According to MS-B86bl, P incorporated on the C sublattice (P_C) (site 4 of 6) in C6 Ge2 Si5 Sn3 in No. 1 (sublattice concentration 1/12) (remark: doubtful: the cells may differ in a second way, such as a distortion that only some of them made, so their differences needn't come from the stated change) has a DOS within ~0.4 eV of EF of 0.176 states/eV per atom.

According to PBEsol, a neutral Ni-on-As antisite (4-fold site) in Y2Ni4GeAs3 in P-4m2 (30-atom cell, from the pure elements) has a formation energy of 0.6 eV.

According to PBEsol, a neutral O vacancy in AcOCl in P4/nmm (24-atom cell, from the pure elements) has a formation energy of 6.7 eV.

At the PBEsol+DMFT level, Fe1 Hf3 Mn2 in No. 123 shows a largest screened d-shell local moment in the paramagnetic phase of 0.610 μB, a largest instantaneous d-shell moment m_inst of 1.949 μB and a quasiparticle mass enhancement 1/Z of 1.525.

At the AM05 level, Fe1 Ga12 Mn1 in No. 38 shows a DOS within ~0.4 eV of EF of 0.385 states/eV per atom.

According to TASK, Cd incorporated on the Ga sublattice (Cd_Ga) (8-fold site) in Ga3 Ni1 Pt4 Y2 in No. 21 (sublattice concentration 1/9) has a DOS within ~0.4 eV of EF of 0.454 states/eV per atom.

According to r²SCAN, a neutral vacancy on the Sc sublattice (V_Sc) (site 1 of 4) in ordered Sc₀.₆₂₅Al₀.₃₇₅N in No. 99 (simulation box of 32 atoms) has an average outward breathing displacement of the defect's nearest neighbours of 0.106 Å and a maximum host-atom displacement of 0.182 Å.

At the r²SCAN level, the (001) surface of YNiIn2 in Cmcm (14.5 Å film) shows a DOS within ~0.2 eV of EF of 0.671 states/eV per atom.